We ran r2SCAN+rVV10, from the Fermi surface on TiOF (P4/mmm) and found that its average plasma frequency is 4.73 eV.

We ran r2SCAN, from the Fermi surface on Sc2GeSe (Cmcm) and found that its average plasma frequency is 2.81 eV.

We ran r2SCAN+rVV10, from the Fermi surface on Ag₂SbTe (P6̄m2) and found that its average plasma frequency is 6.62 eV.

We ran r2SCAN, from the Fermi surface on CuZnGa₄ (I4/mcm) and found that its average plasma frequency is 6.75 eV.

When WGe2 (P6222) is calculated with r2SCAN, from the Fermi surface, the average plasma frequency is 1.59 eV.

When Hf4AlC3 (P63/mmc) is calculated with r2SCAN, from the Fermi surface, the average plasma frequency is 3.37 eV.

When Hf₃Sn (I4/mmm) is calculated with r2SCAN, from the Fermi surface, the average plasma frequency is 3.93 eV.

We ran r2SCAN, from the Fermi surface on Pt3Au2 (R-3m) and found that its average plasma frequency is 6.71 eV.

When Sr₂Pd (Pnma) is calculated with r2SCAN+rVV10, from the Fermi surface, the average plasma frequency is 2.13 eV.

We ran r2SCAN, from the Fermi surface on Ti2CoAl8 (P4/mmm) and found that its average plasma frequency is 4.10 eV.

We ran r2SCAN, from the Fermi surface on Ba₂Ag₃Hg₂ (Cmcm) and found that its average plasma frequency is 3.21 eV.

When Au2Cd3In (Pmc21) is calculated with r2SCAN, from the Fermi surface, the average plasma frequency is 5.46 eV.